We ran hybrid DFT (HSE06) on Ni4GaAs3 (nickel gallium arsenide) (P-6m2) and found that its mean density of states in a window of roughly ±0.2 eV centred on EF is 0.319 states/eV per atom.
When PdSe2Br2Cl4 (P-1) (at 4 GPa) is calculated with HSE06+D3 (remark: without LO-TO splitting), the highest phonon wavenumber at q = 0 (without LO–TO splitting) is 428 1/cm.
We ran DFT (r2SCAN) on Ba4Cd2Bi3As (Cm) and found that its computed band gap is 0.26 eV.
We ran DFT (PBEsol) on GdCuMnGe2 (I-4m2) (-1.2% biaxial strain in the (100) plane) and found that its c-axis length is 10.35 Å, its mass per unit volume is 8.429 g/cm3, its mean nearest-neighbor separation is 2.543 Å, its d_min(Cu–first shell) is 2.405 Å, its first-shell Cu bond distance (max.) is 2.419 Å and its strain along the (100) plane normal is 0.984 %.
We ran AM05+U on GdLaN2 (R-3m) and found that its magnetic moment is 1.75 Bohr magnetons per atom.
We ran DFT (PBEsol) on Cs2TeI6 (Fm-3m) and found that its formation enthalpy is -1.04 eV/atom.
We ran DFT (PBEsol) on NaZnSH (R-3m) and found that its average volume per atom is 16.3 A^3/atom.
We ran Stillinger-Weber (force field) on CdZn5S4Te2 (P3m1) and found that its GH is 36.36 GPa, its E_Hill is 96.83 GPa, its elastic constant C11 is 171.2 GPa, its elastic constant C12 is 82.25 GPa, its elastic constant C13 is 62.58 GPa and its elastic constant C33 is 123.6 GPa.
We ran hybrid DFT (HSE06) on the Pd-Ni-Ga compound PdNi2Ga (P4/mmm) (-1.6% biaxial strain parallel to (110)) (remark: doubtful: it relaxed to a cell whose proportions differ from the given one's by over 8%) and found that its frequency of the lowest Γ-point optical mode (negative values denote imaginary frequencies) is 118.6 1/cm.
When ZnGeO3 (R32) is calculated with DFT (r2SCAN), the mass per unit volume is 6.324 g/cm3, the mean nearest-neighbor separation is 1.920 Å, the a-axis lattice constant is 5.043 Å, the c-axis length is 13.31 Å and the average nearest-neighbor distance at the 6-coordinate Ge site is 1.917 Å.
We ran DFT (PBEsol) on the Co-Rh-Ni-Sc compound Co2RhNi3Sc6 (Immm) and found that its average volume per atom is 15.2 A^3/atom.
We ran DFT (r2SCAN) on Na2CrSnI6 (sodium chromium tin iodide) (R3) and found that its formation enthalpy is -1.02 eV/atom.
When MgLuAlO4 (Imma) (-1% uniaxial strain along [010]) is calculated with DFT (PBEsol), the strain energy is 0.715 meV atom⁻¹ and the uniaxial stress σ (positive in tension) is -1.998 GPa.
We ran AM05 on the Ni-Au-In compound Ni2AuIn (P4/mmm) (constrained to the Pd2AuIn lattice) and found that its magnetic moment is 0.00 Bohr magnetons per atom.
When zinc-blende GaN (F-43m) (+3% biaxial strain in the (110) plane) is calculated with DFT (r2SCAN), the frequency of the lowest Γ-point optical mode (negative values denote imaginary frequencies) is 490.9 1/cm, the directionally averaged lattice thermal conductivity κL at 300 K is 143.6 W/m·K and the average lattice thermal conductivity of the isotopically pure crystal at 300 K is 189.6 W/m·K. In the lab, unstrained GaN (wurtzite, P63mc) shows a thermal conductivity of 2.3 W/(cm K).
We ran r²SCAN+D3(BJ)-ATM on YP5 (P21/m) (+0.8% uniaxial strain along [010]) and found that its strain energy is 0.646 meV atom⁻¹ and its uniaxial stress σ (positive in tension) is 1.289 GPa.